monoclinic AuClF (space group C2/c, no. 15); r2SCAN+D3(BJ); density of states within about 0.4 eV of the Fermi energy 0.381 states/eV per atom; excess enthalpy over a mechanical mixture of Cmce AuF$_{2}$ and Cmce AuCl$_{2}$ -3.408 meV/atom
hexagonal aluminium diboride (AlB$_{2}$) (space group P6/mmm, no. 191), Pt replacing Al (PtAl), 1 in 24; r2SCAN+SOC; density of states within about 0.4 eV of the Fermi energy 0.131 states/eV per atom
monoclinic GaBPSb (space group Cm, no. 8), Si replacing P (SiP) (next to 1 B), 1 in 6; EV93; density of states within about 0.4 eV of the Fermi energy 0.115 states/eV per atom
UOs3B2 (space group P6/mmm); r²SCAN; density of states within about 0.4 eV of the Fermi energy 0.586 states/eV per atom; spin polarization ratio near the Fermi energy 25.76 %; maximum site-projected spin moment 1.606 μB
trigonal La$_{3}$RhAl$_{3}$Ge$_{2}$ (space group P31m, no. 157), neutral missing La atom (VLa), 27-atom cell; r2SCAN+SOC; density of states within about 0.4 eV of the Fermi energy 0.373 states/eV per atom
trigonal TiTa$_{3}$Co$_{7}$Cu (space group P3m1, no. 156), Ir replacing Co (IrCo) (next to 6 Co), 1 in 21; GGA-PBEsol; density of states within about 0.4 eV of the Fermi energy 1.332 states/eV per atom; spin polarization ratio near the Fermi energy -5.83 %; total spin magnetic moment of the cell 4.967 μB; maximum site-projected spin moment 0.680 μB
hexagonal Ni$_{3}$Pt (space group P6$_{3}$/mmc, no. 194); WC; density of states within about 0.4 eV of the Fermi energy 1.645 states/eV per atom; spin polarization ratio near the Fermi energy -57.86 %; maximum site-projected spin moment 0.713 μB
LaSnO (space group P4/nmm); HSE; density of states within about 0.4 eV of the Fermi energy 0.189 states/eV per atom
rhombohedral Ag$_{4}$Au$_{5}$Cu$_{6}$ (space group R3, no. 146); r2SCAN-L; density of states within about 0.4 eV of the Fermi energy 0.301 states/eV per atom
hexagonal Hf$_{6}$RhSn$_{2}$ (space group P$\bar{6}$2m, no. 189), neutral Hf on the Sn site (HfSn), 27-atom cell; r²SCAN; density of states within about 0.4 eV of the Fermi energy 0.773 states/eV per atom
PdIn2 (space group I4/mcm), neutral Pd interstitial, 24-atom cell; GGA-PBEsol; density of states within about 0.4 eV of the Fermi energy 0.408 states/eV per atom
orthorhombic TiMo$_{3}$Te$_{8}$ (space group Pmm2, no. 25), Bi replacing Te (BiTe) (site 3 of 4), 1 in 16; r2SCAN+rVV10; density of states within about 0.4 eV of the Fermi energy 0.388 states/eV per atom
monoclinic TaNbW$_{2}$Mo$_{4}$ (space group P2/m, no. 10); HSE; density of states within about 0.4 eV of the Fermi energy 0.368 states/eV per atom
rhombohedral Ta$_{5}$Mo$_{2}$ (space group R$\bar{3}$m, no. 166), Zr replacing Ta (ZrTa) (next to 4 Mo and 10 Ta), 20% Zr; AM05; density of states within about 0.4 eV of the Fermi energy 1.022 states/eV per atom
orthorhombic MgCuPI (space group Pmm2, no. 25); LAK; density of states within about 0.4 eV of the Fermi energy 0.461 states/eV per atom
3R-tantalum(IV) selenide; r2SCAN+D3(BJ); density of states within about 0.4 eV of the Fermi energy 0.625 states/eV per atom
HfNiAl5 (space group P4/mmm), Sc substituting for Hf, 1 in 4; HSE; density of states within about 0.4 eV of the Fermi energy 0.282 states/eV per atom
cubic MoCr$_{2}$ (space group Fd$\bar{3}$m, no. 227); SCAN; density of states within about 0.4 eV of the Fermi energy 1.226 states/eV per atom
Rh4CuZnGa2 (space group P4/mmm), Pt substituting for Cu, 1 in 4; r2SCAN+D3(BJ)-ATM; density of states within about 0.4 eV of the Fermi energy 0.581 states/eV per atom
monoclinic NbWSe$_{2}$Te$_{2}$ (space group Cm, no. 8), Bi replacing Se (BiSe) (site 1 of 4), 6.25% Bi; rev-vdW-DF2; density of states within about 0.4 eV of the Fermi energy 0.572 states/eV per atom
orthorhombic HfNbTi$_{2}$O$_{8}$ (space group C222, no. 21), neutral missing O atom (VO) (next to 1 Hf and 2 Ti), 36-atom cell; r²SCAN; density of states within about 0.4 eV of the Fermi energy 0.362 states/eV per atom; spin polarization ratio near the Fermi energy 63.54 %; total spin magnetic moment of the cell 2.881 μB; maximum site-projected spin moment 0.368 μB
2H-niobium(IV) selenide (space group P6$_{3}$/mmc, no. 194), Ru replacing Nb (RuNb), 1 in 8; r2SCAN-L (remark: doubtful: the average over energy may be far from the value at the Fermi level itself, and can even change the other way); density of states within about 0.4 eV of the Fermi energy 0.520 states/eV per atom
tetragonal Ca$_{2}$RhPt$_{3}$Sn$_{4}$ (space group P$\bar{4}$m2, no. 115), neutral Pt on the Sn site (PtSn) (site 2 of 3), 30-atom cell; HISS; density of states within about 0.4 eV of the Fermi energy 0.373 states/eV per atom
NbWMo2Se8 (space group Cm); LDA; density of states within about 0.4 eV of the Fermi energy 0.338 states/eV per atom
Au6Sn2Bi3Sb (space group Amm2); r²SCAN; density of states within about 0.4 eV of the Fermi energy 0.416 states/eV per atom; polycrystalline shear modulus in the Voigt-Reuss-Hill approximation 17.46 GPa; isotropic Young's modulus in the Voigt–Reuss–Hill (VRH) scheme 48.74 GPa; excess enthalpy over a mechanical mixture of I4/mmm Au$_{3}$SnSb$_{2}$ and I4/mmm Au$_{3}$SnBi$_{2}$ 2.919 meV/atom; ν$_{H}$ 0.396; polycrystalline longitudinal sound velocity 2.873 km s⁻¹
SrMg2SnSi (space group I4mm); M06-SX; density of states within about 0.4 eV of the Fermi energy 0.238 states/eV per atom
trigonal TaMo$_{2}$N$_{3}$ (space group P$\bar{3}$1m, no. 162), neutral missing N atom (VN), 36-atom cell; r²SCAN (remark: doubtful: the average over energy may be far from the value at the Fermi level itself, and can even change the other way); density of states within about 0.4 eV of the Fermi energy 0.394 states/eV per atom
rhombohedral Pt$_{2}$NiAl$_{3}$ (space group R3m, no. 160), In replacing Al (InAl) (site 1 of 3), 1 in 12; PBEsol+SOC; density of states within about 0.4 eV of the Fermi energy 0.527 states/eV per atom
orthorhombic Fe$_{4}$GaAl$_{3}$ (space group Pmmm, no. 47), Ni replacing Fe (NiFe) (next to 6 Al and 2 Ga), 1 in 16; LDA; density of states within about 0.4 eV of the Fermi energy 1.075 states/eV per atom; spin polarization ratio near the Fermi energy -48.85 %; total spin magnetic moment of the cell 8.992 μB; maximum site-projected spin moment 0.903 μB
tetragonal Sc$_{2}$TiRh$_{5}$B$_{2}$ (space group P4/mbm, no. 127), P replacing B (PB), 1 in 8; r²SCAN; density of states within about 0.4 eV of the Fermi energy 0.296 states/eV per atom
D019 Ti3In (space group P63/mmc), Ca substituting for In, 1 in 6; MVS; density of states within about 0.4 eV of the Fermi energy 1.030 states/eV per atom
monoclinic VSn$_{2}$PtSe$_{8}$ (space group P2/m, no. 10), Bi replacing Se (Bi$_{Se}$) (next to 1 Pt and 2 Sn), 1 in 16; LDA; density of states within about 0.4 eV of the Fermi energy 0.480 states/eV per atom; spin polarization ratio near the Fermi energy 40.17 %; total spin magnetic moment of the cell 2.766 μB; maximum site-projected spin moment 1.538 μB